Crystal  Space group  Case  Theory  Result
tetragonal Ga3 La1 Ni1  I4mm, #107  Al_Ga (6-fold site), on 1 of 15 sublattice sites  r2SCAN+SOC  electronic DOS in a window of about ±0.4 eV centered on the Fermi energy 0.471 states/eV per atom
Au6In2BiSb3  Pm  -  GGA-PBEsol  electronic DOS in a window of about ±0.4 eV centered on the Fermi energy 0.362 states/eV per atom; mixing enthalpy with respect to Cmcm Au₃InBi₂ and Cmcm Au₃InSb₂ -1.034 meV atom⁻¹
tetragonal Cr3 V2  I4/mmm, #139  neutral Cr_V, supercell of 25 atoms  HSE06 hybrid DFT  electronic DOS in a window of about ±0.4 eV centered on the Fermi energy 0.509 states/eV per atom
rhombohedral Fe1 Mn3 Si4  R3, #146  -  HISS  electronic DOS in a window of about ±0.4 eV centered on the Fermi energy 0.297 states/eV per atom; spin polarization near the Fermi level -21.08 %; maximum spin magnetic moment on a single atom 3.280 Bohr magnetons
cubic C1 Sc3 Si1  Pm3̄m, #221  In_Si, 25% In-doped  HSE06 hybrid DFT  electronic DOS in a window of about ±0.4 eV centered on the Fermi energy 0.301 states/eV per atom
L12 trinickel aluminide  -  Pb_Ni, 4.17% Pb-doped  r2SCAN meta-GGA  electronic DOS in a window of about ±0.4 eV centered on the Fermi energy 0.617 states/eV per atom; spin polarization near the Fermi level -37.58 %; net spin magnetic moment per cell 4.053 Bohr magnetons; maximum spin magnetic moment on a single atom 0.378 Bohr magnetons
tetragonal Ag1 In5  I4/mcm, #140  Pb_In (9-fold site), on 1 of 20 sublattice sites  DFT-LDA  electronic DOS in a window of about ±0.4 eV centered on the Fermi energy 0.429 states/eV per atom
tetragonal Au1 Ni1 Ta1 Ti1  P4mm, #99  -  r2SCAN meta-GGA  electronic DOS in a window of about ±0.4 eV centered on the Fermi energy 0.494 states/eV per atom
B2 rhodium aluminide  Pm3̄m, #221  Nb_Al, on 1 of 16 sublattice sites  r2SCAN meta-GGA  electronic DOS in a window of about ±0.4 eV centered on the Fermi energy 0.441 states/eV per atom
RuRhPt2Al4  P4mm  Au substituting for Ru, 1 in 4  r2SCAN meta-GGA  electronic DOS in a window of about ±0.4 eV centered on the Fermi energy 0.324 states/eV per atom
monoclinic Ag3 Pt2  P2/m, #10  neutral V_Ag (site 3 of 3), supercell of 30 atoms  r2SCAN+SOC  electronic DOS in a window of about ±0.4 eV centered on the Fermi energy 0.505 states/eV per atom
Ag7Al  C2/m  -  DFT-LDA  electronic DOS in a window of about ±0.4 eV centered on the Fermi energy 0.288 states/eV per atom